First-principles data

fluorite AuAl₂(110) slab carrying one O adatom per surface supercell, lateral cell area of 153 Å² by r2SCAN (remark: not checked against measurements; the bare face reconstructs in this cell) => k∥-conserving fraction of electron reflection 0.74, probability of electron reflection into another band 0.23
CHNCH* dissociation into HCN* and CH* on the Al/Co-terminated CoAl(110) surface by rev-vdW-DF2 (remark: not checked against measurements) => reaction energy at infinite separation of the adsorbed species -1.31 eV
surface reaction AlHF₂_ads → AlF₂_ads + H_ads on single-crystal Mo(110) by optB88-vdW//rev-vdW-DF2 (remark: the same calculation in rev-vdW-DF2 missed its lab check) => ETS relative to the gas-phase reactant -2.36 eV
amorphous ternary oxide containing indium and zinc in a mole ratio of 1 to 2, O atom (bonded to 4 Zn; 3.07 Å from the defect) at interstitial H (charge -1; as a hydroxyl; nearest metals In at 2.6 Å, Zn at 2.7 Å, In at 2.8 Å, Zn at 2.8 Å and Zn at 2.9 Å) by LAK on r2SCAN geometries (remark: such values missed their lab check; a learned potential made the glass; metals trap two of the electrons, and in HSE06 such forms are almost never as stable as charge +1; includes a lasting rearrangement of the glass) => electric quadrupole coupling constant C_Q of the O-17 nucleus 2.19 MHz
monoclinic ZrO2 [P21/c], vacancy of O next to a vacancy of Zr, charge -1, spin 1/2, on the O site with 3 Zr at a mean 2.09 Å, about C1 symmetry, nucleus: Zr with 7 O at 2.06 to 2.26 Å, 2.22 Å from the atom with the most spin by DD-PBE0 on HSE06 geometries (remark: this charge is never the stable one; the isotropic part lacks core polarization) => ⁹¹Zr anisotropic hyperfine coupling constant b (A∥ = a + 2b) 0.26 MHz
low-density a-InGaZnO₄ containing one V_O, ρ = 5.53 g cm⁻³, realization no. 3 of the 168-atom cell, electron chemical potential at the CBM, atomic reference ½O₂ by HSE06 (relaxed in HSE06) (remark: a learned potential made the glass; not checked against measurements) => defect formation energy at the lowest-energy site, q = +2 2.57 eV, defect formation energy at the lowest-energy site, q = 0 2.59 eV
SiCl₃OCH(CH₂N(CH₃)₂)(CH₃) on the NiSi(111) surface terminated by both Ni and Si by rev-vdW-DF2 => ΔE_ZPE upon adsorption 0.06 eV, q_Bader(ads) -0.05 e, change in work function due to adsorption of one adsorbate per 1.54 nm² -0.74 eV, upper end of the adsorbate's harmonic vibrational spectrum 3049 cm⁻¹
hafnium-doped In₂O₃ (Ia-3) containing 9.5×10²⁰ cm⁻³ of substitutional Hf_In (3.12% of that sublattice), periodic supercell, dopant charge state q = 0, site next to 6 O, undoped r2SCAN cell parameters, site point group 2, SOC not included by LAK on r2SCAN geometries (remark: the same calculation in HSE06 missed its lab check; another form is close in energy, and other methods may prefer it) => Fermi level with the valence band maximum set to zero 3.135 eV, energy upshift ΔE of the fundamental absorption edge 1.233 eV, m*_opt (electrons) 0.401 m_e, bare plasma frequency ωp 1.81 eV
amorphous SiO₂ surface bearing 1.4 free OH groups per square nanometer, etch step (*O)3Si(OH) + HF(g) → (*O)2SiF(OH) + *OH (HF breaking the Si-O back bond, with a neighbouring group of the surface as the proton's relay), initial d(Si-O) = 1.62, 1.63, 1.65, 1.66 Å at the reacting Si, 1.63 Å bond broken, cell area 1.45 nm² by rev-vdW-DF2//r2SCAN+rVV10 (remark: not checked against measurements; one patch of a glass that a learned potential made; one site of one small amorphous model; other bonds change too; the surface is metastable, as it has a lower form) => ΔE_rxn from isolated reactants to product -1.24 eV
the gas-phase dissociation AsH2(NH2) → AsH2 + NH2 by PBE0-D3(BJ)//ωB97X-D3(BJ) (remark: not checked against measurements) => bond dissociation energy at 0 K 2.64 eV
gas-phase fragmentation of the SiHBrI⁻ anion to Br⁻ and neutral SiHI by ωB97M-V//ωB97X-D3(BJ) (remark: not checked against measurements) => ΔE of dissociation at 0 K 2.01 eV
reaction RuO(cod)* → Ru(cod)* + O* on Ru(0001), cod: 1,5-cyclooctadiene by r2SCAN+rVV10//rev-vdW-DF2 (remark: the same calculation in rev-vdW-DF2 missed its lab check) => Ea from the adsorbed reactant 0.29 eV
Al₂O₃ (amorphous), reaction Al-O + HCl → Al-Cl + H-O of one molecule with one Al-O bond, attack on Al bonded to 4 O, cleaving one typical 1.79 Å bond to O that links 3 Al, at 125° and 134° to that bond by rev-vdW-DF2 on r2SCAN+rVV10 geometries (remark: the same calculation in r2SCAN+rVV10 missed its lab check on reaction energies; a learned potential made the glass; other bonds change too; the search is unsure in glasses with a metal; the molecule falls apart with no barrier) => reaction energy relative to the gas-phase molecule and the pristine glass (negative = exothermic) 2.37 eV
surface reaction CHCHCHC_ads → CHCHCC_ads + H_ads on IrAl(110), Al/Ir termination by rev-vdW-DF2 (remark: not checked against measurements) => reaction energy at infinite separation of the adsorbed species 0.03 eV
subsurface interstitial P under the Ni-terminated δ-Ni2Si(100) surface, axes b < a < c, 1.9 P atoms/nm², most stable site up to 2.15 Å deep by rev-vdW-DF2 (remark: a host atom moved far off its site) => largest atomic displacement in the host lattice 1.44 Å, elastic energy of the host crystal 1.40 eV
bare TiN(100), reaction Hf(MeCp)2Me(OMe) → Hf(MeCp)2(OMe)* + Me* (Hf(MeCp)2Me(OMe) = methoxo(methyl)bis(methylcyclopentadienyl)hafnium), 1.16 nm² cell by optB88-vdW//r2SCAN+rVV10 (remark: r2SCAN+rVV10 missed its lab check on barriers; a higher saddle may lie on the way; crowded by its periodic images) => reaction barrier from the adsorbed state 0.66 eV, transition-state level, with the zero of energy at the separated reactants -0.68 eV
gas-phase reaction Ir(hfac)(CO)2 + H2 → IrH(CO)2 + Hhfac, hfac: hexafluoroacetylacetonato by CCSD(T)//PBE0-D3(BJ) (remark: not checked against measurements) => ΔH_rxn at 298 K 194.0 kJ mol⁻¹
Si self-diffusion along the Σ5 (310)[001] symmetric tilt grain boundary in diamond-cubic Si, charge 0 by HSE06 (remark: not checked against measurements; not relaxed in its magnetic state; a lower path may exist) => Si vacancy migration energy along [001] 1.82 eV
electron-impact dissociative attachment of CoCl₂(OH) gas forming CoCl(OH) and Cl⁻ by ωB97M-V//ωB97X-D3(BJ) (remark: not checked against measurements) => Eth (thermochemical, 0 K) -1.75 eV
magnesium oxide (MgO) [Fm3̄m], phosphorus incorporated on the oxygen sublattice, charge +1, spin 1, about D3d symmetry, nucleus: Mg with 5 O at 1.93 to 2.15 Å and 1 P at 2.35 Å, 2.35 Å from the atom with the most spin, mean of 6 alike by DD-PBE0 on HSE06 geometries => e²qQ/h for ²⁵Mg -6.98 MHz, spin density integrated over the atom's Voronoi cell 0.041 electrons
hydrogen-terminated AlN(0001̄) surface, reaction Ga(C2H5)3(g) + H* → Ga(C2H5)2* + C2H6(g) (exchange with a surface group; the molecule's C atom bonds to the surface group's H atom, and the rest of the molecule stays on the surface) at a surface N atom, θ_H = 0.75 ML, cell area 1.00 nm² by rev-vdW-DF2//r2SCAN+rVV10 (remark: not checked against measurements) => adsorption energy prior to reaction, negative for binding -1.57 eV, reaction energy ΔE, separated reactants → separated products -1.05 eV, E_rxn with the gaseous product still adsorbed, relative to the separated reactants -1.33 eV, energy required to desorb the gaseous product 0.28 eV
abstraction reaction Nb(CH₃)₃Cl₂ + H → Nb(CH₃)₃Cl + HCl in the gas phase by transition-state theory with Eckart tunneling on r2SCAN-D4//ωB97X-D3(BJ) (remark: not checked against measurements) => log10 rate constant (cm3 molecule-1 s-1, 100 °C, high-P limit) -10.4, log10 rate constant (cm3 molecule-1 s-1, 200 °C, high-P limit) -10.3, log10 rate constant (cm3 molecule-1 s-1, 300 °C, high-P limit) -10.2, log10 rate constant (cm3 molecule-1 s-1, 400 °C, high-P limit) -10.1
ZnF adsorbed on Ir(111) by r2SCAN+rVV10//rev-vdW-DF2 (remark: the same calculation in rev-vdW-DF2 missed its lab check) => E_form (ref. Zn(s), HF(g), H₂(g)) -1.21 eV
m-HfO₂(1̄11), clean surface, reaction Hf* + Hacac(g) → Hf(acac)* + H* (on O) at a top Hf atom (originally bonded to 6 O), surface unit cell of 1.31 nm² by RPBE//r2SCAN+rVV10 (remark: not checked against measurements) => ligand uptake energy (negative = exothermic) -0.90 eV
parallel-stacked bilayer WS₂ along the AbA BcB → AbA CaC sliding path, under -1% biaxial strain, stacking listed bottom to top, anions in uppercase by HSE06-D3(BJ) on r2SCAN+rVV10 geometries (remark: not checked against measurements) => change in the electrostatic potential rise from the vacuum below to the vacuum above 89.6 mV, 2D ferroelectric polarization (half the magnitude of the out-of-plane dipole change per area on switching) 0.396 pC/m
a-Si₃N₄ with 4.3 NH₂/nm² and 4.3 NH/nm², reaction CHO2* + H2 → HCOOH + H* at a full inhibitor layer of HCOOH (bound by HCOOH + NH2* → CHO2* + NH3; 4.3 per nm²), 1.16 nm² surface unit cell by r2SCAN+rVV10 (remark: this method missed its lab check on layers' densities and losses; its edge-sharing tetrahedra may be unusually reactive; one patch of a glass that a learned potential made; the slab has a lower form) => reaction barrier from the adsorbed state 1.99 eV, transition-state level, with the zero of energy at the separated reactants 1.89 eV, reaction energy from the separated reactants to the adsorbed products 0.84 eV, overall reaction energy, separated reactants to separated products 1.04 eV, energy of desorption of the volatile product 0.20 eV
surface reaction CH₂NH₂_ads → CH₂NH_ads + H_ads on Al₃Sc(111), Al/Sc termination by harmonic transition-state theory on r2SCAN+rVV10//rev-vdW-DF2 (remark: the same calculation in rev-vdW-DF2 missed its lab check on barriers) => decadic logarithm of the forward rate coefficient in s⁻¹ at 200 °C 3.0, decadic logarithm of the forward rate coefficient in s⁻¹ at 300 °C 4.7, decadic logarithm of the forward rate coefficient in s⁻¹ at 400 °C 5.9, log10 of the reverse reaction rate per site in s⁻¹ at unit coverages and 300 °C -1.9
gas-phase dissociative ionization e⁻ + BMeEt → BEt + CH3⁺ + 2 e⁻ by r2SCAN-D4//ωB97X-D3(BJ) (remark: not checked against measurements) => Eth (thermochemical, 0 K) 13.63 eV
sinoite (disilicon dinitride oxide), fluorine incorporated on the oxygen sublattice next to an oxygen-on-nitrogen antisite, in the q = -2 charge state by r2SCAN (remark: such values missed their lab check) => initial-state O 1s BE shift vs. pristine bulk (one atom, 2.4 Å from defect center) -2.32 eV, initial-state N 1s BE shift vs. pristine bulk (one atom, 2.5 Å from defect center) -2.05 eV, initial-state ΔEB(N 1s), defective minus perfect crystal, for a single atom 2.7 Å from the defect centre (lower signed value of 2 site types there) -1.71 eV, initial-state N 1s core-level binding energy shift relative to the pristine crystal for an atom 2.7 Å from the defect center (higher value of 2 inequivalent site types at that distance) -1.27 eV, initial-state N 1s BE shift vs. pristine bulk (one atom, 3.1 Å from defect center) -1.71 eV, initial-state O 1s BE shift vs. pristine bulk (one atom, 3.1 Å from defect center) -1.64 eV
an O vacancy near the interface of amorphous Al2O3 on amorphous SiO2, 2.1 Å into the amorphous Al2O3 from interface 2, at a site bonded to 3 Al by HSE06 (remark: one site in one model; a metastable level; includes a wider rearrangement of the stack; this method missed its lab check; includes rebonding) => ε_vert(+1→0) − E_VBM(a-Al₂O₃) 5.46 eV, E_rel (q: +1 → 0, after the vertical transition) 2.97 eV, ε_vert(0→+1) − E_VBM(a-Al₂O₃) -0.03 eV, E_rel (q: 0 → +1, after the vertical transition) 2.52 eV, configuration coordinate displacement ΔQ for the +1/0 transition 22.8 amu^½ Å
pseudomorphic Ag film on Ta(100) by r2SCAN+rVV10 => ε = (a∥ − a0)/a0, with a0 from the film's own fcc (100) 14.3 %, biaxial misfit strain relative to bcc (100) at equal atomic volume (tensile positive) 1.8 %
entrance-channel complex of the gas-phase InCl₃ + HI → InCl₂I + HCl protolysis, multiplicity = 1 by PW6B95-D3(BJ)//ωB97X-D3(BJ) (remark: not checked against measurements) => H_rel (298 K, separated reactants as zero) -31.3 kJ mol⁻¹